- orthorhombic MgAl3SnN5 (C222_1): DFT-HSE06 calculated band gap 3.61 eV